DFT results

Crystal & Space group & System & Functional & Quadrupole coupling constant C$_{Q}$(²⁷Al) [MHz] & EFG asymmetry parameter η & Voronoi spin population of the atom [electrons] & l = 0 projected spin population in the atom's PAW sphere [electrons] & Spin-up minus spin-down p occupation in the atom's PAW sphere [electrons] & d-projected spin magnetization within the atom's PAW sphere [electrons] \\
\hline
wurtzite AlN & P63mc & Fe on Al's site, charge 0, spin 5/2, about C3v symmetry, nucleus: Al with 4 N at 1.88 to 1.90 Å, 3.09 Å from the atom with the most spin, mean of 3 alike & HSE06 & 1.72 & 0.02 & 0.008 & 0.001 & 0.003 & 0.002 \\